Calculated properties

formula; symmetry; case; method; remark; m_e* [m0]
Cu₂CaO₄; I4₁/a, no. 88; biaxially strained by -4.5% in the (001) plane; BLYP+D3; -; 2.32
Cu3NbTe2S2; Cmm2; on the lattice of Cu3NbSe2S2; r²SCAN; doubtful; 0.95